DFT results

KLaZr2O6 (P4/mmm, no. 123) / MACE-MPA-0 (machine-learned potential) / elastic constant C44 61.69 GPa / VRH Poisson's ratio 0.292 / longitudinal wave speed cL in a polycrystal 7.196 km s⁻¹ / transverse elastic wave velocity in the polycrystal 3.902 km s⁻¹ / elastic Debye temperature θD 531.1 K